First-principles data

1. CaCu2O3 in Pmmn, Zr on the Ca site, on 1 of 8 sublattice sites: r²SCAN (remark: doubtful) substitutional energy -2.1 eV
2. BaRh2GaAs in I4mm: GGA-PBEsol lowest zone-center optical phonon frequency (negative if imaginary) 94.77 1/cm
3. CaF2 in Fm-3m, Zn substituting for Ca, 1 in 8: mBEEF (remark: doubtful: it includes the strain energy of another functional's geometry) substitutional energy 5.9 eV
4. La6Al7 in R-3m, (10-11) slab, thickness t = 5.0 Å: HSE work function Φ 2.7 eV